Computed values

With r²SCAN+rVV10, we obtain for Mo on S's site in free-standing monolayer 2H-MoS2 a most stable charge with Fermi level in mid gap of 0.00 e.
With dielectric-dependent range-separated hybrid r²SCAN, we obtain for Cr on W's site beside O on Se's site in free-standing monolayer 2H-WSe2 a most stable charge with Fermi level in mid gap of 0.00 e, a highest stable charge of 0.00 e and a lowest stable charge of -1 e.
With dielectric-dependent range-separated hybrid r²SCAN, we obtain for potassium adatom on free-standing monolayer hexagonal BN (remark: a further charge may be stable) a most stable charge with Fermi level in mid gap of 1 e, a highest stable charge of 1 e and a lowest stable charge of 0.00 e.
Calculations on Ti atom adsorbed on the surface of a freestanding 1T-ZrSe2 monolayer with dielectric-dependent range-separated hybrid r²SCAN (remark: a further charge may be stable) yield a most stable charge with Fermi level in mid gap of 1 e, a highest stable charge of 2 e and a lowest stable charge of -2 e.
With HSE, we obtain for a pair of neighboring Se vacancies in the same atomic plane of a freestanding InSe monolayer a most stable charge with Fermi level in mid gap of 0.00 e, a highest stable charge of 2 e and a lowest stable charge of -1 e.
Calculations on Cl_ads on free-standing monolayer puckered GeS with rev-vdW-DF2 yield a most stable charge with Fermi level in mid gap of -1 e.
With HSE, we obtain for C atom adsorbed on the surface of a freestanding 1T-PtSe2 monolayer a most stable charge with Fermi level in mid gap of 0.00 e, a highest stable charge of 1 e and a lowest stable charge of -1 e.
With dielectric-dependent range-separated hybrid r²SCAN, we obtain for a single-atom Ti adsorbate on the Se face of unsupported Janus 2H MoSSe monolayer a most stable charge with Fermi level in mid gap of 1 e, a highest stable charge of 2 e and a lowest stable charge of -1 e.
With r²SCAN+rVV10, we obtain for Ag-for-Pd substitution in suspended single-layer penta-PdSe2 a most stable charge with Fermi level in mid gap of 0.00 e.
Calculations on Li adsorbed on free-standing single-layer 2H-MoTe2 with r²SCAN+rVV10 yield a most stable charge with Fermi level in mid gap of 1 e.
Calculations on Zr_W+V_S defect complex in free-standing 2H-WS2 single layer with HSE yield a most stable charge with Fermi level in mid gap of -1 e, a highest stable charge of 0.00 e and a lowest stable charge of -2 e.
Calculations on Co_Se in free-standing monolayer 2H-MoSe2 with r²SCAN+rVV10 yield a most stable charge with Fermi level in mid gap of 0.00 e.
Calculations on interstitial Sn inside the layer in free-standing monolayer 1T-SnS2 with rev-vdW-DF2 yield a most stable charge with Fermi level in mid gap of 1 e.
With dielectric-dependent range-separated hybrid r²SCAN, we obtain for Bi_O point defect in suspended monolayer BiOCl (remark: a further charge may be stable) a most stable charge with Fermi level in mid gap of 1 e, a highest stable charge of 1 e and a lowest stable charge of -2 e.
Calculations on Rh-for-Pd substitution in suspended single-layer penta-PdS2 with rev-vdW-DF2 yield a most stable charge with Fermi level in mid gap of 0.00 e.
Calculations on the intralayer interstitial S_i in free-standing Janus 2H WSSe monolayer with HSE yield a most stable charge with Fermi level in mid gap of 0.00 e, a highest stable charge of 1 e and a lowest stable charge of 0.00 e.
With rev-vdW-DF2, we obtain for tin adatom on a single layer of GaS in vacuum, with no substrate a most stable charge with Fermi level in mid gap of 1 e.
With r²SCAN+rVV10, we obtain for monolayer phosphorene (free-standing) containing N_P a most stable charge with Fermi level in mid gap of 0.00 e.
With HSE, we obtain for a vacancy of Se in free-standing monolayer GeSe (puckered) a most stable charge with Fermi level in mid gap of 0.00 e, a highest stable charge of 1 e and a lowest stable charge of -2 e.
Calculations on molybdenum atom replacing hafnium in a free-standing 1T-HfSe2 monolayer with dielectric-dependent range-separated hybrid r²SCAN yield a most stable charge with Fermi level in mid gap of -1 e, a highest stable charge of 0.00 e and a lowest stable charge of -1 e.